G₀W₀@r²SCAN gives AlSi2B4O5N4(OH) [P1, triclinic] a theoretical excess of the least direct gap over the band gap by G0W0, before the exciton of 0.76 eV. G₀W₀@r²SCAN gives RbTh2(AsO4)3 [C2/c, monoclinic] a theoretical excess of the least direct gap over the band gap by G0W0, before the exciton of 0.00 eV. G₀W₀@r²SCAN gives S6O17 [P1, triclinic] a theoretical excess of the least direct gap over the band gap by G0W0, before the exciton of 0.00 eV. G₀W₀@r²SCAN gives Ba3In8Al6Si6O35F2 [C2, monoclinic] a theoretical excess of the least direct gap over the band gap by G0W0, before the exciton of 0.00 eV.